Calculated properties

When the recoil ejection of AlF from the surface of fluorinated α-Al2O3(0001), with 15.3 bridging F per nm², then modified (O replaced by 2 F: 0.7 per nm²) (kick along the outward normal to the group AlF as a whole with ligands that it shared with its neighbours, which has 2 Al-O, 3 Al-F and 1 F-Al bonds to the surface and whose Al lies 3.50 Å below the highest atom, 1.37 nm² cell at 0 K, one trajectory after a recoil of 13.75 eV) is calculated with r2SCAN molecular dynamics (remark: may be off, as the trajectory didn't conserve energy well), the potential energy gained by the system at time 81.6 fs is 8.56 eV, the potential energy gained by the system at time 102.02 fs is 8.53 eV, the potential energy gained by the system at time 131.64 fs is 8.99 eV, the potential energy gained by the system at time 165.58 fs is 8.95 eV and the potential energy gained by the system at time 365.52 fs is 9.22 eV.
When the reaction CHCCCHCHO* → CHCCCHCO* + H* on Rh(100) is calculated with RPBE//rev-vdW-DF2, the activation barrier relative to the adsorbed reactant is 0.49 eV.
When Ru_Zr in PbZrO₃ (space group Pbam, No. 55) is calculated with HSE06 hybrid DFT, the PL FWHM (300 K, hole capture, initial charge -1) is 0.61 eV.
When CH₂C(CH)CH₂_ads → CH₂C(C)CH₂_ads + H_ads on aluminum-terminated Ni₂Al₃(101̄1) is calculated with r2SCAN+rVV10//rev-vdW-DF2 (remark: not checked against measurements), the energy change of the surface reaction, each species adsorbed on its own is 0.07 eV.
We ran harmonic transition-state theory on optB88-vdW//rev-vdW-DF2 on the reaction vtms* → Si(CH3)3* + CH2CH* on Al/Cu-terminated θ-CuAl2(101) (vtms: vinyltrimethylsilane, SiC5H12) (remark: the same calculation in rev-vdW-DF2 missed its lab check on barriers; the surface itself rearranges) and found that its log10 of the forward rate constant in s⁻¹ at 200 °C is -1.8, its log10 of the forward rate constant in s⁻¹ at 300 °C is 0.6, its log10 of the forward rate constant in s⁻¹ at 400 °C is 2.3, its log10 of the reverse rate constant in s⁻¹ at 300 °C, per site at unit coverages is 1.5 and its log10 of the reactive sticking coefficient at 300 °C is -9.1.
We ran HSE06-D3//r2SCAN+rVV10 on HfCp(NMe2)3 adsorbed on Ge(100)-(2×1), with one OH and one H on each dimer, and every OH on the same side of the row (coverage 0.78 per nm², intact) (remark: not checked against measurements; partly dissociated, with a bond stretched by over 18%; at best metastable, as a reacted form is lower in r2SCAN+rVV10) and found that its adsorption energy, negative when adsorption is favourable is -1.08 eV.
When gaseous Ga(tBu)2 (name: bis(tert-butyl)gallium) is calculated with G0W0@ωB97X-D3(BJ)//ωB97X-D3(BJ) (remark: not checked against measurements), the binding energy of occupied level 7 counted down from the HOMO, degenerate levels counted once is 11.8 eV, the binding energy of occupied level 8 counted down from the HOMO, degenerate levels counted once is 13.1 eV, the binding energy of occupied level 9 counted down from the HOMO, degenerate levels counted once is 13.5 eV, the binding energy of occupied level 10 counted down from the HOMO, degenerate levels counted once is 13.7 eV, the binding energy of occupied level 11 counted down from the HOMO, degenerate levels counted once is 14.8 eV and the binding energy of occupied level 12 counted down from the HOMO, degenerate levels counted once is 15.2 eV.
We ran HSE06 ΔSCF on r2SCAN geometries on a Ga atom (neighbours O at 1.83, 1.84 and 1.86 Å; H at 1.60 Å; nearest metal Zn at 2.89 Å; 1.6 Å from the defect) at an O vacancy holding one H (charge +1; as H on metal; the missing O was bonded to 1 Ga and 3 Zn; nearest metals Ga at 1.8 Å, Zn at 2.0 Å, Zn at 2.5 Å, Zn at 2.7 Å and Ga at 3.2 Å) in amorphous Ga-Zn mixed oxide with a molar Ga-to-Zn ratio of 1:5 (remark: not checked against measurements; a learned potential made the glass; without the cell's charged background, about 0.2 eV higher per unit of positive charge) and found that its Ga 2p chemical shift in binding energy, referenced to the average of all Ga sites in the defect-free film is 0.45 eV.
We ran a collision-limit estimate on CCSD(T)//PBE0-D3(BJ) on the gas-phase reaction Li(allyl) → Li + allyl (remark: not checked against measurements; the program warned about an electronic state) and found that its common logarithm of an upper bound on the high-pressure-limit rate constant in s⁻¹ at 300 °C is -2.6 and its common logarithm of an upper bound on the high-pressure-limit rate constant in s⁻¹ at 400 °C is 0.2.
When the reaction 1/2 O2(g) → O(surface) on initially bare Si0.5Ge0.5(100), with buckled dimers (p(2×2)), after adsorbing 9.8 O per nm² (1.23 nm² cell) is calculated with HSE06//r2SCAN+rVV10 (remark: r2SCAN+rVV10 missed its lab check on metals; a rebuilt layer, which a real surface needn't reach; one random arrangement of the alloy), the cumulative average reaction energy up to this coverage, starting from zero is -4.01 eV and the interval-averaged reaction energy (coverage from 6.5/nm² to the current coverage) is -4.01 eV.
When gaseous HfCl2I (name: dichloroiodohafnium) is calculated with G0W0@ωB97X-D3(BJ)//ωB97X-D3(BJ) (remark: not checked against measurements), the binding energy of occupied level 1 counted down from the HOMO, degenerate levels counted once is 7.9 eV, the binding energy of occupied level 2 counted down from the HOMO, degenerate levels counted once is 10.5 eV, the binding energy of occupied level 3 counted down from the HOMO, degenerate levels counted once is 11.5 eV, the binding energy of occupied level 4 counted down from the HOMO, degenerate levels counted once is 12.4 eV, the binding energy of occupied level 5 counted down from the HOMO, degenerate levels counted once is 12.7 eV and the binding energy of occupied level 6 counted down from the HOMO, degenerate levels counted once is 13.2 eV.
When the band of the rock of CH3 bonded to N (the highest in wavenumber of 3 such; one mode per cell) at the reacting site after the step SiMe3(NMe2) → SiMe3* + NMe2* on bare monoclinic ZrO2(-111) (1.3 nm² cell) is calculated with DFT (PBEsol) (remark: such values missed their lab check in r2SCAN+rVV10; the product may have lower forms), the band position (harmonic approximation) is 1153 1/cm.
When AlAs (space group F4̄3m, No. 216) (uniaxial deformation normal to the (100) planes, Poisson effect suppressed) is calculated with r2SCAN meta-GGA, the in-plane normal stress along [010] at maximum stress (tension positive) is 4.33 GPa, the tension-positive in-plane direct stress at right angles to [010] at the highest stress reached is 4.33 GPa, the shortest Al–As bond length at peak stress among bonds present in the unstrained crystal is 2.78 Å and the largest separation of initially neighbouring aluminum and arsenic atoms at the highest stress reached is 2.78 Å.
When Nb_As in As₂Se₃ (space group C2/m, No. 12) (at the 4i position with 6 Se nearest neighbours at 2.68 Å on average) is calculated with HSE06 hybrid DFT (remark: less sure for a partly filled d or f shell; a charge may not be stable; this method missed its lab check), the charge-state transition level (-2/-1) referenced to the VBM is 0.92 eV and the charge-state transition level (-2/-1) under the CBM is 0.10 eV.
When SiH₃Cl* → SiH₂Cl* + H* on CoSi(100) (Co/Si-terminated) with 1.3 nm⁻² of preadsorbed N,N'-diisopropylacetamidinate (1.56 nm² cell, iPr-amd: N,N'-diisopropylacetamidinate) is calculated with r2SCAN+rVV10//rev-vdW-DF2 (remark: not checked against measurements; it may split as it lands; the slab's lower magnetic state isn't used), the energy change of the surface reaction, each species adsorbed on its own is -0.37 eV.
We ran r2SCAN+rVV10 with PBEsol's Born charges and ε∞ on perovskite-phase BaZrO₃ with Mg occupying 1 of the Ba sites in 8 formula units (stress-free, space group Amm2, pseudocubic axes a ≤ b ≤ c, single domain at 0 K and fixed strain) (remark: this method missed its lab check; the cell is polar, so this may be a frozen ferroelectric's response) and found that its smallest principal static dielectric constant ε_s,min is 30.6, its intermediate principal static dielectric constant is 33.9 and its largest principal zero-frequency dielectric constant is 34.9.